Mn$_{3}$Na$_{2}$O$_{7}$ in P$\bar{1}$ | r²SCAN+U | gap slope with pressure: 30.0 meV/GPa | computed gap slope with log volume: -2.48 eV | computed least direct gap slope with log volume: -2.40 eV | log moment slope with log volume: 0.29 | hydrostatic bulk modulus: 82.5 GPa
erniggliite (SnTl$_{2}$As$_{2}$S$_{6}$) | r²SCAN+rVV10 | gap slope with pressure: 24.0 meV/GPa | computed gap slope with log volume: -0.79 eV | hydrostatic bulk modulus: 33.0 GPa